Calculated properties

When rhombohedral CuRhIrBa (R3m, No. 160) is calculated with PET-OMat-S (machine-learned potential), the volume is 23 Å³ per atom.
We ran r2SCAN+D3(BJ)-ATM on the (010) surface plane of monoclinic HgRbF2Br (P21/m, No. 11) (7.3 Å thin film) and found that its ionization potential is 6.5 eV.
When the point defect Sn_P (site 3 of 3) in monoclinic Al2Ga6N5P3 (Cm, No. 8) (1 in every 6 substituted) is calculated with BEEF-vdW, the density of states within about 0.4 eV of the Fermi level is 0.080 states/eV per atom.
When the point defect As_Sn in monoclinic SnGe5 (Cm, No. 8) (1 in every 6 substituted) is calculated with PBEsol, the computed gap between filled and empty levels is 0.000 eV.
When the neutral point defect Nb_Na in cubic NbNa3Se4 (I-43m, No. 217) (32-site supercell) is calculated with DD-r2SCANH, the computed gap between filled and empty levels is 0.669 eV, the net spin moment of the cell is 2 μB and the largest spin moment on one atom is 1.260 μB.
When orthorhombic ordered SrNi2Mg1.5Zn1.5 (Cmmm, No. 65) is calculated with PBEsol, the energy of formation is -0.1 eV per atom.
When the point defect Ga_Zn in cubic ZnNi4U (F-43m, No. 216) (1 in every 4 substituted) is calculated with LDA+SOC (remark: doubtful: it includes the strain energy of another functional's geometry), the substitution energy is -0.2 eV.
When Ti9Al3CN2 (P-3m1) is calculated with LDA, the density of states within about 0.4 eV of the Fermi level is 0.927 states/eV per atom.
When the (110) surface plane of tetragonal RhSbO4 (I41md, No. 109) (11.6 Å thin film) is calculated with HSE06 (remark: doubtful: it includes the strain energy of another functional's geometry), the surface energy is 1.5 J/m².
We ran HSE12s on the (010) surface of Ti2Nb2In (C2/m) (11.1 Å film) and found that its density of states within about 0.2 eV of the Fermi level is 0.960 states/eV per atom.
When a neutral Si vacancy in MgZrSi2O7 (C2) (33-atom cell) is calculated with r2SCAN, the mean outward shift of the defect site's first shell of neighbours is 0.266 Å and the largest shift of a host atom is 1.075 Å.
When the point defect Ge_Ga (next to 1 Ga and 3 Pt) in triclinic Ga3PtY3 (P-1, No. 2) (1 in every 12 substituted) is calculated with HSE12, the density of states within about 0.4 eV of the Fermi level is 0.347 states/eV per atom.
We ran v2-sregTM on P substituting for As (site 4 of 4) in In5Al2N3As4 (R3m) (25% P) and found that its density of states within about 0.4 eV of the Fermi level is 0.062 states/eV per atom.
We ran r2SCAN+D3(BJ)-ATM on V substituting for W in Ba2WO5 (Pnma) (1 in 4) and found that its net spin moment of the cell is 1 μB and its largest spin moment on one atom is 0.289 μB.
We ran HSE06 on the point defect C_O (4-fold site) in hexagonal Ir3Ca5O12 (P-62m, No. 189) (1 in every 24 substituted) and found that its density of states within about 0.4 eV of the Fermi level is 0.251 states/eV per atom.
When orthorhombic RhSrBaH5 (Imm2, No. 44) is calculated with PBEsol, the energy of mixing from Sr2RhH5 and Ba2RhH5 in the I4mm structure is 10.17 meV/atom.
When a 2D slab of monoclinic AsP3 (Cm, No. 8) (layer count 3) is calculated with r2SCAN+rVV10 (remark: doubtful), the ionization potential is 5.7 eV.
We ran r2SCAN+D3(BJ) on the (100) surface plane of tetragonal AlGa2NP2 (I-4m2, No. 119) (7.3 Å thin film) and found that its ionization potential is 5.3 eV.
When the point defect S_O (site 7 of 8) in monoclinic ordered Hf0.5Ti0.5GeO4 (Pm, No. 6) (1 in every 32 substituted) is calculated with mBEEF (remark: doubtful: the cells may differ in a second way, such as a distortion that only some of them made, so their differences needn't come from the stated change), the computed widest gap near the Fermi level is 2.325 eV and the computed gap between filled and empty levels is 2.325 eV.
We ran r2SCAN on the (110) surface plane of orthorhombic Pd3K2Se4 (Fmmm, No. 69) (10.9 Å thin film) and found that its mean distance to the nearest neighbour is 2.638 Å, its distance between the film's outermost nuclei is 9.178 Å and its shortest distance between two atoms is 2.391 Å.
We ran LDA on a neutral Mn vacancy in YMnRuC2 (I-4m2) (25-atom cell, from the pure elements) (remark: doubtful: it includes the strain energy of another functional's geometry) and found that its defect formation energy is 0.9 eV.
When the (010) surface of Y2PdAuAl4 (Amm2) (6.5 Å film) is calculated with WC (remark: doubtful: it includes the strain energy of another functional's geometry), the surface energy is 1.7 J/m².
When the point defect Ni_Ir in tetragonal Ir2Ta2La (I4/mmm, No. 139) (Ni doping level: 5.56%) is calculated with r2SCAN, the density of states within about 0.4 eV of the Fermi level is 0.602 states/eV per atom.
We ran MACE-MPA-0 (machine-learned potential) on Cu4Rh2Ti5Al (I4mm) and found that its volume is 14 Å³ per atom.
We ran mBEEF on the (11-20) surface plane of trigonal ordered In0.5Ga0.5P0.75As0.25 (P3m1, No. 156) (10.1 Å thin film) and found that its electron affinity is 3.9 eV.
When the (100) surface plane of tetragonal AuCuRb2Cl6 (I4/mmm, No. 139) (14.0 Å thin film) is calculated with HSE06, the computed smallest direct gap is 1.582 eV.
When the (100) surface of YGeS (I4/mmm) (5.6 Å film) is calculated with HSE06 (remark: doubtful: it includes the strain energy of another functional's geometry), the surface energy is 1.1 J/m².
When the point defect Nb_Ti in tetragonal RuVTi (I4mm, No. 107) (1 in every 9 substituted) is calculated with r2SCAN, the density of states within about 0.4 eV of the Fermi level is 0.488 states/eV per atom.
We ran HSE06 on tetragonal SrRbSb (P4/nmm, No. 129) and found that its computed band gap is 1.8 eV.
We ran HSE06 on the neutral point defect V_Mo in trigonal Mo3Ti3Ge2Si (P31m, No. 157) (27-site supercell) and found that its density of states within about 0.4 eV of the Fermi level is 0.470 states/eV per atom.
We ran r2SCAN on the point defect Lu_Sc in tetragonal Al8NiSc2 (P4/mmm, No. 123) (1 in every 8 substituted) and found that its lattice constant a is 4.118 Å, its lattice constant c is 10.71 Å, its mean distance from the doped site to its 12 nearest neighbours is 2.914 Å and its change in volume per atom is 0.519 %.
When the neutral point defect V_Ti (site 3 of 3) in monoclinic H2Ti6O13 (C2/m, No. 12) (42-site supercell) is calculated with LDA, the net spin moment of the cell is 0.001 μB and the largest spin moment on one atom is 0.001 μB.